Computed values

We ran rev-vdW-DF2 on Bi2GeTe4 (R-3m) and found that its ΔEf is -0.18 eV per atom. In experiments on Bi2GeTe4 (R-3m), the formation enthalpy is -149.8 kJ/mol (298 K, EMF).
We ran r2SCAN+rVV10 on PbPdO2 (Imma) and found that its ΔEf is -0.97 eV per atom.
We ran r2SCAN meta-GGA on FeCo4Ni7 (P-1) and found that its ΔEf is -0.03 eV per atom.
We ran vdW-DF3-opt2 on 1T-TiTe2 (P-3m1) and found that its ΔEf is -0.71 eV per atom. As measured, it has a formation enthalpy of -50.9 kcal/mol, or -0.736 eV/atom.